Crystal; Symmetry; Method; Result
RaCdF4; Cmc21, orthorhombic; r²SCAN shifted to the HSE06 gap; "optical absorption edge at 1 μm⁻¹ (direct transitions only) 6.73 eV; calculated onset–gap separation (E_onset − E_gap) 0.90 eV; optical absorption edge at 10 μm⁻¹ (direct transitions only) 7.37 eV; α at 589 nm (direct transitions only) 0.00 per μm; ideal PCE at 0.5 μm absorber thickness (direct transitions only) 0.0 %"
PbGa2UBr8; P2/m, monoclinic; r²SCAN+U; ΔE_f -1.09 eV/atom